## AlGa3Sr2 (P-6m2), ion: Ga, by: vacancy, directions: 1
a search for hops corrected in HSE06 (with a learned potential, which alone relaxed some or all structures) results
Ga vacancy migration barrier along the lowest-energy path (HSE06): 0.86 eV